First-principles data

* PdPtHf4 (space group P4/mmm, No. 123), under biaxial strain of +1.5% in the (001) plane: PBEsol+DMFT largest lasting moment of a d shell in the paramagnet 0.019 μB, largest instantaneous moment of a d shell 0.809 μB, mass enhancement of the quasiparticles 1.004
* VAuS2 (space group R-3m, No. 166), P = 15 GPa: PBEsol+DMFT largest lasting moment of a d shell in the paramagnet 0.241 μB, largest instantaneous moment of a d shell 1.825 μB, mass enhancement of the quasiparticles 1.258
* orthorhombic CuSrO2, -3.6% axial strain along [001] at fixed cross-section: PBEsol+DMFT largest lasting moment of a d shell in the paramagnet 0.786 μB, largest instantaneous moment of a d shell 0.918 μB
* ZrMoS2Te2 (space group P-6m2), on the lattice of TiMoS2Te2: PBEsol+DMFT largest lasting moment of a d shell in the paramagnet 0.101 μB, largest instantaneous moment of a d shell 1.753 μB, mass enhancement of the quasiparticles 1.025
* ZnRu5Hf4 (space group P4/mmm, No. 123), P = 5 GPa: PBEsol+DMFT largest lasting moment of a d shell in the paramagnet 0.079 μB, largest instantaneous moment of a d shell 1.448 μB, mass enhancement of the quasiparticles 1.096
* AuNi6Rh (space group P4/mmm, No. 123): PBEsol+DMFT largest lasting moment of a d shell in the paramagnet 0.348 μB, largest instantaneous moment of a d shell 1.228 μB, mass enhancement of the quasiparticles 2.015
* AgNbGe2 (space group P4/nmm, No. 129): PBEsol+DMFT largest lasting moment of a d shell in the paramagnet 0.077 μB, largest instantaneous moment of a d shell 1.726 μB, mass enhancement of the quasiparticles 1.076
* Fe2Sb3 (space group R-3c), -1.5% biaxial strain in the (0001) plane: PBEsol+DMFT largest lasting moment of a d shell in the paramagnet 0.383 μB, largest instantaneous moment of a d shell 1.726 μB, mass enhancement of the quasiparticles 1.474